Simulation summary

wurtzite aluminium nitride, Pd<sub>Al</sub> center, charge +2, spin 1/2, about Cs symmetry, nucleus: Pd with 4 N at 1.96 to 2.00 Å, part of the defect and with the most spin | DFT-HSE06 (remark: transition-metal guests' couplings missed their lab check; the orbital term is left out, and may be large) | axial ¹⁰⁵Pd hyperfine coupling b (A∥ = a + 2b): 28.7 MHz